First-principles data

[SOGGA] RhZn2Ga in P63/mmc, #194: DOS near EF (about ±0.2 eV) = 0.455 states/eV per atom
[SCAN] InYO2 in P63/mmc, on the lattice of InBiO2: DOS near EF (about ±0.2 eV) = 0.184 states/eV per atom
[HISS] SrMgAl4 in P6/mmm, #191, +2% uniaxial strain along [11-20], other dimensions held: DOS near EF (about ±0.2 eV) = 0.383 states/eV per atom
[GGA-PBEsol] Co2MnAl in P4/mmm, #123: DOS near EF (about ±0.2 eV) = 0.464 states/eV per atom, average electron speed at the Fermi level = 2.864 10⁵ m/s, near-EF spin polarization = 82.56 %, polycrystalline shear modulus in the Voigt-Reuss-Hill approximation = 117.5 GPa, polycrystalline Young's modulus (Hill) = 297.5 GPa, single-crystal elastic constant C11 = 396.0 GPa